formula & symmetry & case & theory & DOS within ~0.4 eV of E$_{F}$ [states/eV per atom] \\
\hline
triclinic As1 Cd1 Ge1 P1 & P1, no. 1 & - & optB88-vdW & 0.268 \\
tetragonal Hf1 Ni2 Si2 & I4/mmm, no. 139 & Au$_\text{Hf}$, 1 out of 5 & HSE06 hybrid DFT & 0.333 \\
triclinic C6 Sc8 Ti1 & P1, no. 1 & pair in the far arrangement & r2SCAN meta-GGA & 0.633 \\
orthorhombic Al5 Cd6 Ga3 Pt2 Sr4 & Fmm2, no. 42 & - & HSE06 hybrid DFT & 0.361 \\
orthorhombic C6 Si5 W1 & Pmm2, no. 25 & V$_\text{W}^{0}$, 48-atom simulation cell & r²SCAN+SOC & 0.173 \\
TiIr2Ga & I4/mmm & neutral Ir-on-Ga antisite, 32-atom cell & r²SCAN-L & 0.336 \\
Ga2Al3 & R-3m & neutral Al vacancy (next to 6 Al and 6 Ga), 65-atom cell & DFT (PBEsol) & 0.382 \\
orthorhombic Ga1 Hf3 N1 & Cmcm, no. 63 & V$_\text{Ga}^{0}$, 30-atom simulation cell & DFT (PBEsol) & 0.567 \\